Calculated properties

At the r2SCAN meta-GGA level, an O atom (of a hydroxyl; neighbours Zn at 2.02 Å (which has 5 O), In at 2.33 Å (5 O), In at 2.33 Å (5 O); H at 0.991 Å; 0.99 Å from the defect) at interstitial H (charge -1; as a hydroxyl; nearest metals Zn at 2.5 Å, In at 2.7 Å, In at 2.8 Å, In at 3.0 Å and Zn at 3.1 Å) in a-In–Ga–Zn–O with cation ratio In:Ga:Zn = 2:1:2 (remark: not checked against measurements; a learned potential made the glass; metals trap two of the electrons, and in HSE06 such forms are almost never as stable as charge +1; includes a lasting rearrangement of the glass; without the cell's charged background, about 0.2 eV higher per unit of positive charge; with the core hole its sign may differ) shows an initial-state oxygen 1s core-electron binding energy minus its mean value in the film without defects of 0.14 eV and an initial-state O 1s core-level binding energy shift relative to the same atom in the defect-free structure of 0.10 eV.
According to r2SCAN+rVV10 on rev-vdW-DF2 geometries, an ordered monolayer of the thiol C18H38S (R-SH → RS* + ½ H2, R = octadecyl) on bare Ta(110) (remark: not checked against measurements; a small difference, which magnifies errors) has a ΔE_rxn per additional molecule for a coverage change from 3.72 to 4.35 nm⁻² (exothermic if negative) of -3.7 eV and a ΔE_rxn per additional molecule for a coverage change from 4.35 to 5.21 nm⁻² (exothermic if negative) of -3.7 eV.
According to HSE06-D3(BJ)//r2SCAN+rVV10, the reaction O-Zr(NEtMe)3* + H2S → O-Zr(NEtMe)2(SH)* + HNEtMe (co-reactant's ligand exchange; following O-H* + Zr(NEtMe)4 → O-Zr(NEtMe)3* + HNEtMe; the grafted Zr is bonded to one O and one OH of the surface) on α-cristobalite SiO2(101) with 4.9 single silanols per nm² (1.63 nm² cell) has a theoretical gap between the highest occupied and lowest unoccupied levels of the unreacted thin slab (surface states included) of 4.36 eV, an E_HOMO (slab, vs. vacuum, before reaction) of -5.38 eV, a vacuum-aligned lowest empty level of the slab before the surface reaction of -1.03 eV, a theoretical energy gap of the reacted thin slab including surface states once any gaseous product has left of 4.51 eV, an E_HOMO − E_vac of the slab after the reaction step with any gaseous product removed of -6.06 eV and a slab LUMO energy relative to vacuum after the reaction step (any gaseous product removed) of -1.55 eV.
At the rev-vdW-DF2 level, a bilayer of α-In2Se3-type Al2Te3 (fourfold side down) in AbBcA BcCaB stacking (sites lettered from the bottom, anions in capitals) (remark: not checked against measurements; rough, as the gap is nearly or fully closed) shows a potential step ΔV (upper minus lower vacuum) of -2092.7 mV, an interlayer shear mode of rigid layers of 13.0 1/cm and a layer-breathing phonon frequency with the layers treated as rigid of 20.9 1/cm.
At the HSE06 on r2SCAN+rVV10 geometries level, Te-doped 2H-WSe2 (P63/mmc, 6.25% of Se sites substituted, 2.0×10²¹ cm⁻³) (bulk layered crystal, periodic array of neutral dopants, at the undoped r2SCAN+rVV10 lattice, no spin-orbit coupling) (remark: not checked against measurements) shows an energy shift on doping of the lowest component of the split conduction band minimum of -0.056 eV, an unfolded spectral weight of the lowest component of the split conduction band minimum of 82 %, a dopant-induced shift of the second-lowest CBM sublevel of 0.022 eV and a spectral weight of the second-lowest level of the split conduction band edge of 10 %.
According to r2SCAN meta-GGA, an In atom (bonded to 6 O; 3.12 Å from the defect) at an O vacancy holding two H (charge 0; as two H on metals; the missing O was bonded to 1 In and 2 Ga; nearest metals Ga at 2.0 Å, Ga at 2.2 Å, In at 2.7 Å, In at 3.4 Å and In at 3.6 Å) in a-In–Ga–Zn–O with cation ratio In:Ga:Zn = 3:1:1 (remark: such values missed their lab check, which had only other elements; a learned potential made the glass) has a ¹¹⁵In C_Q of 259 MHz and an EFG tensor asymmetry of 0.28.
At the r2SCAN meta-GGA level, amorphous Ru50Ti50 with one added Ga atom (relaxed from the largest voids, mean over sites) (remark: not checked against measurements; a learned potential made the glass) shows a solution energy with respect to elemental bulk Ga of -0.50 eV and a saddle-point energy of the lowest-barrier hop relative to bulk Ga of 0.71 eV.
At the HSE06 hybrid DFT level, Hf interstitial migration in theta-alumina (path: the lowest for long-range travel along one line, charge +2) (remark: depends on the cell's size; a rival form or path lies close; not checked against measurements) shows a lowest eigenvalue of the saddle-point elastic dipole tensor relative to the orientation-averaged ground state (positive for lattice expansion) of -24.3 eV, a middle principal value of the elastic dipole difference between the transition state and the orientational average of the ground state, positive for expansion of -14.4 eV and a maximum eigenvalue of the elastic dipole difference P_saddle − ⟨P_gs⟩, with ⟨ ⟩ the average over orientations (positive = expansive) of 7.2 eV.
According to r2SCAN + harmonic transition-state theory, a near-interface Ga dangling bond with three As back-bonds at HfO2/GaAs(110) (1.0 Å into the GaAs from interface 2, the lower (110) face of GaAs against HfO2, total charge 0, reaction: Ga• + H2O → Ga-OH + H) (remark: one path at one site in one model; the released atom ends up bonded, not free; the reactants have a lower arrangement; only H's modes are counted; no tunnelling; not checked against measurements) has a H/D KIE for the forward step at 125 °C of 5.5 and a H/D KIE for the forward step at 400 °C of 2.8.
According to HSE06 on r2SCAN+rVV10 geometries, sulfur-substituted monoclinic HfO2, space group P21/c, with S on 3.12% of anion sites (stress-free, Hf32O62S2 cell) (remark: not checked against measurements) has a relative energy (polar Pca2_1 phase = 0) of -70.6 meV per formula unit.
According to LAK on r2SCAN geometries, an O atom (bonded to 3 Ga; 2.16 Å from the defect) at an O vacancy (charge +2; the missing O was bonded to 1 In and 2 Ga; nearest metals Ga at 1.7 Å, Ga at 2.0 Å, In at 2.5 Å, Ga at 3.0 Å and Ga at 3.0 Å) in amorphous InGaO_x (In/Ga = 1/2) (remark: such values missed their lab check; a learned potential made the glass) has a ¹⁷O quadrupolar coupling constant C_Q of 5.26 MHz.
At the HSE06 hybrid DFT level, an O vacancy near the interface of HfO2/SiO2 on Si(001) (model 2) (3.1 Å into the amorphous HfO2 from interface 3, the second interface of SiO2 with HfO2, at a site bonded to 3 Hf) (remark: one site in one model; not converged with the cell's size; this method missed its lab check) shows a +1/0 trap level above the silicon valence band edge of 1.08 eV, a (+1/0) charge transition level below the CBM of Si of 0.04 eV, a (+1/0) charge transition level above the a-HfO2 VBM of 4.05 eV, an E_CBM(a-HfO2) − ε(+1/0) of 1.50 eV, a (+1/0) charge transition level above the a-SiO2 VBM of 4.67 eV and an E_CBM(a-SiO2) − ε(+1/0) of 2.80 eV.
At the HISS level, V_O + F near the interface of a-Al2O3 on a-SiO2 (1.7 Å into the amorphous SiO2 from interface 1) (remark: one site in one model; not checked against measurements) shows a F binding energy at fixed charge state q = +1 (free-atom reference, positive = bound) of 6.93 eV, a F binding energy at fixed charge state q = 0 (free-atom reference, positive = bound) of 3.11 eV, a binding energy of F relative to a free F atom (positive if bound), Fermi level at the VBM of amorphous Al2O3 of 3.25 eV and a binding energy with respect to atomic F (positive = exothermic binding) at E_F = E_V + E_g/2 of amorphous Al2O3 of 6.50 eV.
At the G0W0@ωB97X-D3(BJ)//ωB97X-D3(BJ) level, gaseous GeH2Cl (name: chlorogermyl radical) (remark: not checked against measurements) shows a BE of occupied level 7 (levels counted from the highest, degeneracies grouped) of 13.5 eV, a BE of occupied level 8 (levels counted from the highest, degeneracies grouped) of 13.7 eV, a BE of occupied level 9 (levels counted from the highest, degeneracies grouped) of 17.9 eV, a BE of occupied level 10 (levels counted from the highest, degeneracies grouped) of 18.6 eV and a BE of occupied level 11 (levels counted from the highest, degeneracies grouped) of 25.1 eV.
At the r2SCAN+rVV10 level, the band of the S-H stretch of weakly hydrogen-bonded SH bonded to Ge (the lower in wavenumber of 2 such; one mode per cell) at the reacting site after the step S-H* + Hf(NMe2)4 → S-Hf(NMe2)3* + HNMe2 on Ge(100)-(2×1), with one SH and one H on each dimer, and every SH on the same side of the row (1.3 nm² cell) (remark: the product may have lower forms; rough for a hydrogen-bonded group) shows a 0→1 transition wavenumber (Morse oscillator estimate) of 2358 1/cm.
According to LC-ωPBE-D3(BJ)/SMD//B3LYP-D4 with no outer waters, the aqueous conversion of [Ni(H2O2)(O2)(H2O)4]⁺ (octahedral, quartet, ligand bound by 1 O and 1 OH, protonated at O and coordinated O) to [Ni(H2O2)(O2)(H2O)3]⁺ (octahedral, doublet, ligand bound by 2 O and 1 OH, protonated at O and coordinated O) (balanced by liquid water; ligand, in any protonation state: peroxide) (remark: not checked against measurements; a ligand is largely a radical, so the oxidation state is only formal) has a change in standard Gibbs free energy at 25 °C of 62.9 kJ mol⁻¹.